Calculated properties

NbRhBa$_2$O$_6$ (space group P6$_3$/mmc) (at T = 300 K) was studied in r2SCAN meta-GGA, where its phonon frequency below which 50% of the heat is carried for a grain size of 100 nm equals 75 1/cm and its phonon frequency below which 90% of the heat is carried for a grain size of 100 nm equals 278 1/cm.

Within r2SCAN meta-GGA, marcasite iron disulphide (space group Pnnm) (at T = 300 K) is found to have a phonon frequency below which 50% of the heat is carried for a grain size of 100 nm of 206 1/cm and a phonon frequency below which 90% of the heat is carried for a grain size of 100 nm of 311 1/cm.

Within r2SCAN+U, CoCu$_2$O$_3$ (space group Pmmn) (at T = 300 K) is found to have a phonon frequency below which 50% of the heat is carried for a grain size of 100 nm of 110 1/cm and a phonon frequency below which 90% of the heat is carried for a grain size of 100 nm of 264 1/cm.

IrLiNa$_2$O$_4$ (space group P2/m) (at T = 300 K) was studied in r2SCAN meta-GGA, where its phonon frequency below which 50% of the heat is carried for a grain size of 100 nm equals 112 1/cm and its phonon frequency below which 90% of the heat is carried for a grain size of 100 nm equals 415 1/cm.

Within r2SCAN meta-GGA, SnHf$_3$Sr$_4$O$_{12}$ (space group P-1) (at T = 600 K) is found to have a phonon frequency below which 50% of the heat is carried for a grain size of 100 nm of 73 1/cm and a phonon frequency below which 90% of the heat is carried for a grain size of 100 nm of 333 1/cm.

iron(III) tantalate (space group P2/c) (at T = 300 K) was studied in r2SCAN+U, where its phonon frequency below which 50% of the heat is carried for a grain size of 100 nm equals 96 1/cm and its phonon frequency below which 90% of the heat is carried for a grain size of 100 nm equals 311 1/cm.

Within r2SCAN meta-GGA, MoErO$_4$F (space group P2$_1$/c) (at T = 600 K) is found to have a phonon frequency below which 50% of the heat is carried for a grain size of 100 nm of 56 1/cm and a phonon frequency below which 90% of the heat is carried for a grain size of 100 nm of 770 1/cm.

Within r2SCAN+U, BiMnB$_2$O$_6$ (space group P-1) (at T = 300 K) is found to have a phonon frequency below which 50% of the heat is carried for a grain size of 100 nm of 80 1/cm and a phonon frequency below which 90% of the heat is carried for a grain size of 100 nm of 324 1/cm.